DFT results

PET-OMAD-S (machine-learned potential) run on zinc-blende AlP in F-43m, +1.6% biaxial strain in the (110) plane finished: E_strained − E_unstrained = 5.363 meV per atom, direction-averaged in-plane stress σip (positive for tension) = 2.586 GPa
PET-OMat-S (machine-learned potential) run on ZnMgSSe in P3m1, (0001) in-plane biaxial strain of -1.5%, no out-of-plane cell relaxation finished: E_strained − E_unstrained = 4.129 meV per atom, direction-averaged in-plane stress σip (positive for tension) = -1.954 GPa
PET-OMAD-S (machine-learned potential) run on Al2InP2As in I-4m2, -3% (001) biaxial strain finished: E_strained − E_unstrained = 13.20 meV per atom, direction-averaged in-plane stress σip (positive for tension) = -3.211 GPa
DFT-r2SCAN run on rutile GeO2 in P42/mnm, +0.5% (001) biaxial strain finished: E_strained − E_unstrained = 0.483 meV per atom, direction-averaged in-plane stress σip (positive for tension) = 2.090 GPa